First-principles data

Formula & Case & Functional & Remark & Result \\
\hline
H$_{3}$O⁺-mediated hydrolysis of the Si–O bond of the SiO_xN_y model cluster Si(NH$_{2}$)(OH)$_{2}$-OSiH$_{3}$ in water & 1 M etchant, 3 more waters treated explicitly, associative channel, distinct from the lowest-lying path found & ωB97M-V/C-PCM//B3LYP-D4 & this method missed its lab check & largest free energy barrier at 25 °C measured from the reactants or any preceding minimum 36.5 kJ mol⁻¹ \\
aqueous-phase Si–N bond cleavage by H2O in the silicon nitride model cluster Si(NHSiH$_{3}$)(NH$_{2}$)$_{2}$-NH$_{2}$ & alt. to lowest path found, associative mechanism, pure H₂O, 3 additional explicit H₂O & PBE0-D3(BJ)/SMD//B3LYP-D4 & this method missed its lab check; ωB97M-V's Si-N barriers are far below those from measured etch rates & largest free energy barrier at 25 °C measured from the reactants or any preceding minimum 72.5 kJ mol⁻¹ \\
the aqueous cleavage of the Mo-O bond of MoO2(OH)-OMoO2OH (a cluster model of MoO3) by water & 3 further explicit waters, in pure water, hydrolysis & r2SCAN-D4/SMD//B3LYP-D4 & this method missed its lab check; rough, as its top isn't a saddle; the metal has fewer neighbors than in many solids, so may react far more easily than its film; the metal may hold too few waters; ωB97M-V's barriers on metals are below measured ones; forms with a further bridge, which can be much lower, were left out & largest free energy barrier at 25 °C measured from the reactants or any preceding minimum 22.2 kJ mol⁻¹; log10 of the per-bond transition state theory rate in s⁻¹ at 25 °C in pure H2O 8.9 \\
the aqueous cleavage of the Si-Si bond of SiH2(OH)-Si(SiH3)3 (a cluster model of silicon) by water & 3 further explicit waters, in pure water, direct path with no adduct & r2SCAN-D4/SMD//B3LYP-D4 & this method missed its lab check & largest free energy barrier at 25 °C measured from the reactants or any preceding minimum 70.6 kJ mol⁻¹; log10 of the per-bond transition state theory rate in s⁻¹ at 25 °C in pure H2O 0.4 \\
aqueous oxidation of the Si-H bond of Si(SiH3)3-H (a cluster model of silicon) by H2O2 with HF & one-step oxidation by 1 molar preassociated etchant with 3 added explicit waters & PBE0-D3(BJ)/SMD//B3LYP-D4 & this method missed its lab check; B3LYP-D4 and ωB97M-V disagree, so the saddle may be misplaced & largest free energy barrier at 25 °C measured from the reactants or any preceding minimum 129.9 kJ mol⁻¹; log10(k$_{Eyring}$/s⁻¹) per bond at 25 °C with 1 mol/L pre-associated etchant -10.0 \\
Si–C bond cleavage in Si(OH)$_{3}$-CH$_{2}$SiH$_{3}$ (SiC or SiCO cluster model) via acid hydrolysis with H$_{3}$O⁺ in water & dissociative mechanism, 2 additional explicit waters, etchant concentration 1 mol/L & PBE0-D3(BJ)/SMD//B3LYP-D4 & this method missed its lab check; probably too high, as the hydronium must stay beside the bond & largest free energy barrier at 25 °C measured from the reactants or any preceding minimum 141.2 kJ mol⁻¹; log₁₀(k$_{TST}$/s⁻¹) per bond (25 °C, [etchant] = 1 M) -12.0 \\
Si-N hydrolysis in Si(NHSiH$_{3}$)$_{3}$-NH$_{2}$ (SiN cluster model, aqueous, ethylenediamine-assisted) & explicit solvation by 3 further H2O, 1 mol dm⁻³ etchant, by an associative mechanism & PBE0-D3(BJ)/SMD//B3LYP-D4 & this method missed its lab check; ωB97M-V's Si-N barriers are far below those from measured etch rates & largest free energy barrier at 25 °C measured from the reactants or any preceding minimum 57.8 kJ mol⁻¹; log₁₀(k$_{TST}$/s⁻¹) per bond (25 °C, [etchant] = 1 M) 2.7 \\
Si–O scission by HF(aq) + H$_{3}$O⁺(aq) in borosilicate glass modeled as the SiF$_{3}$–OB(OH)$_{2}$ cluster & 3 additional explicit water molecules, 1 M preassociated etchant, associative pathway & LC-ωPBE-D3(BJ)/SMD//B3LYP-D4 & this method missed its lab check & largest free energy barrier at 25 °C measured from the reactants or any preceding minimum 52.7 kJ mol⁻¹; log10(k$_{Eyring}$/s⁻¹) per bond at 25 °C with 1 mol/L pre-associated etchant 3.6 \\